DFT results

With r²SCAN on HSE06 geometries, we obtain for a Ti interstitial defect (Ti_i) in wurtzite GaN (charge +3, spin 1/2, about Cs symmetry, nucleus: Ga with 4 N at 1.94 to 2.00 Å, 3.64 Å from the atom with the most spin, mean of 2 alike) a ⁶⁹Ga nuclear quadrupole coupling eQV_zz/h of 14.3 MHz and a ∫(ρ↑ − ρ↓) dV over the atom's Voronoi cell of 0.003 electrons.
With DD-PBE0 on HSE06 geometries, we obtain for O-site P (P_O) in monoclinic Ga2O3 (charge 0, spin 1/2, on the O site with 3 Ga at a mean 1.91 Å, about Cs symmetry, nucleus: Ga with 6 O at 1.94 to 2.08 Å, 4.51 Å from the atom with the most spin, mean of 2 alike) (remark: this charge is never the stable one) a ⁶⁹Ga nuclear quadrupole coupling eQV_zz/h of 11.3 MHz and a ∫(ρ↑ − ρ↓) dV over the atom's Voronoi cell of 0.003 electrons.
With PBEsol on HSE06 geometries, we obtain for an In vacancy (V_In) in GaInO4Zn in P2/m (Ga and Zn ordered in rows, charge -1, spin 1, on the In site with 6 O at a mean 2.19 Å, about C2h symmetry, nucleus: Ga with 5 O at 1.87 to 2.17 Å, 4.8 Å from the atom with the most spin, mean of 4 alike) (remark: this charge is never the stable one) a ⁶⁹Ga nuclear quadrupole coupling eQV_zz/h of 7.36 MHz and a ∫(ρ↑ − ρ↓) dV over the atom's Voronoi cell of 0.000 electrons.